Computed values

Q: What does DFT-r2SCAN give for orthorhombic Ge3N4 in Cmmm?
A: The total magnetic moment per atom is 0.0 μB/atom.

Task: estimate the DFT-r2SCAN result for hexagonal NiTaSi in P-62m.
Answer: total magnetic moment per atom 0.0 μB/atom

Q: What does DFT-PBE give for Li2CoSiO4 in Pmn21?
A: The total magnetic moment per atom is 0.0 μB/atom.

Q: What does DFT-PBE give for hexagonal Pb3Ca5 in P63/mcm?
A: The total magnetic moment per atom is 0.0 μB/atom.

Q: What does DFT-r2SCAN give for tetragonal CuRbCl3 in I4/mcm?
A: The total magnetic moment per atom is 0.0 μB/atom.

Q: What does r²SCAN+U give for orthorhombic MoLuI2Cl4 in Pmma?
A: The total magnetic moment per atom is 0.0 μB/atom.

Task: estimate the BEEF-vdW result for Tc2Al5 in C2/m.
Answer: total magnetic moment per atom 0.0 μB/atom

Task: estimate the DFT-r2SCAN result for LaNi3In2 in P6/mmm.
Answer: total magnetic moment per atom 0.0 μB/atom

Q: What does DFT-PBE give for MgAgAs-type SnAuLu?
A: The total magnetic moment per atom is 0.0 μB/atom.

Q: What does DFT-r2SCAN give for cubic Be3Ni4B in Im-3m?
A: The total magnetic moment per atom is 0.1 μB/atom.

Task: estimate the DFT-r2SCAN result for Ca2Ir3Ga in R-3m.
Answer: total magnetic moment per atom 0.0 μB/atom

Task: estimate the r²SCAN+rVV10 result for tetragonal V2RbTe2 in P4/mmm.
Answer: total magnetic moment per atom 0.0 μB/atom

Task: estimate the DFT-r2SCAN result for cubic ThTl2Cl6 in Fm-3m.
Answer: total magnetic moment per atom 0.0 μB/atom

Task: estimate the DFT-r2SCAN result for rhombohedral BaTeO3 in R3m.
Answer: total magnetic moment per atom 0.0 μB/atom

Q: What does DFT-r2SCAN give for La2MgP2 in I4/mmm?
A: The total magnetic moment per atom is 0.0 μB/atom.

Q: What does DFT-PBE give for RuP in Pnma?
A: The total magnetic moment per atom is 0.0 μB/atom.